First-principles data

Q: What does PBE give for TaNbO5 (space group Pmc21) (-4.5% uniaxial deformation along [100])?
A: The harmonic average of the effective mass of holes over crystal directions is 1.572 m_e.

Task: estimate the r2SCAN result for ordered Mg0.4Cd0.2Zn0.4O (space group Imm2) (remark: doubtful).
Answer: harmonic average of the effective mass of holes over crystal directions 0.969 m_e

Task: estimate the PBEsol result for ordered Ge0.5Si0.5O2 (space group P21) (remark: doubtful).
Answer: harmonic average of the effective mass of holes over crystal directions 2.748 m_e

Task: estimate the GFN1-xTB (tight binding) result for SnSi4Ge5 (space group Cm).
Answer: harmonic average of the effective mass of holes over crystal directions 0.164 m_e, shear modulus (VRH average) 35.65 GPa, E_Hill 92.28 GPa, VRH Poisson's ratio 0.294 and calculated Vickers hardness (empirical relation) 5.383 GPa

Task: estimate the PBE result for Ta2O5 (space group Cm) (+4.5% uniaxial deformation along [001]).
Answer: harmonic average of the effective mass of holes over crystal directions 2.486 m_e, energy difference ΔE with respect to the unstrained lattice 21.22 meV/atom and uniaxial stress (tension positive) 10.95 GPa

Task: estimate the PBE+U result for MnNiF4 (space group Cmmm) (remark: doubtful).
Answer: harmonic average of the effective mass of holes over crystal directions 3.247 m_e

Task: estimate the PBEsol result for Si2GeO6 (space group C2) ((001)-plane biaxial strain: +2.4%, cell clamped out of plane) (remark: doubtful).
Answer: harmonic average of the effective mass of holes over crystal directions 3.188 m_e

Task: estimate the PBE result for La2YLuO6 (space group P3m1) (remark: doubtful).
Answer: harmonic average of the effective mass of holes over crystal directions 4.243 m_e

Task: estimate the PBEsol result for ScTaO4 (space group Cmmm).
Answer: harmonic average of the effective mass of holes over crystal directions 2.115 m_e, shear modulus (VRH average) 95.17 GPa, E_Hill 246.9 GPa, VRH Poisson's ratio 0.297 and longitudinal sound speed in the polycrystalline material 6.976 km s⁻¹

Q: What does GFN1-xTB (tight binding) give for an ultrathin sheet of ordered W0.5Mo0.5Se2 (uniaxial strain of +1.5% parallel to the shortest primitive vector)?
A: The harmonic average of the effective mass of holes over crystal directions is 0.950 m_e, the energy difference ΔE with respect to the unstrained lattice is 1.941 meV/atom and the σ_2D (uniaxial, tensile positive) is 1.275 N/m.

Q: What does LAK give for ordered LiTa0.5Nb0.5O3 (space group R3)?
A: The harmonic average of the effective mass of holes over crystal directions is 2.057 m_e.

Q: What does PBE+D3(BJ) give for AlB5N6 (space group Amm2) (remark: doubtful)?
A: The harmonic average of the effective mass of holes over crystal directions is 1.133 m_e.